Formula  Symmetry  Case  Functional  Result
Ca1 Cu4 O6 Sr1  Pmm2, No. 25  -  PBEsol+DMFT  long-time d-shell moment in the paramagnet (maximum over sites) 0.810 μ_B; largest instantaneous d-electron local moment 0.928 μ_B
Co2 Sc3 Zr2  -  (001)-oriented film, about 15 Å thick (on the ordered crystal's own axes), with Lu for the outermost Sc  HSE06  density of states within about 0.2 eV of the Fermi energy 0.904 states/eV per atom
ErPdCu4  F-43m  Ni substituting for Pd, 1 in 4  PET-OMat-S (machine-learned potential)  substitution energy 1.1 eV
La4 Mg1 Zn1  P4/mmm, No. 123  neutral V_Zn, 24-atom cell  r²SCAN+SOC  density of states within about 0.4 eV of the Fermi energy 1.203 states/eV per atom